Simulation summary

When a Zn atom (bonded to 4 O; to 3 O without the defect; 2.38 Å from the defect) at interstitial H (charge -1; as a hydroxyl; nearest metals Zn at 2.4 Å, Zn at 2.5 Å, Zn at 2.6 Å, In at 3.1 Å and Ga at 3.3 Å) in amorphous InGaZnO4 of low density (5.24 g/cm³) is calculated with DFT-r2SCAN (remark: such values missed their lab check; a learned potential made the glass; metals trap two of the electrons, and in HSE06 such forms are almost never as stable as charge +1; includes a lasting rearrangement of the glass), the zinc-67 quadrupolar coupling C_Q is 14.6 MHz and the asymmetry parameter η of the electric field gradient tensor is 0.32.